We ran r²SCAN+rVV10 on perovskite BaZrS₃ (No. 62) and found that its E_f is -2.16 eV atom⁻¹.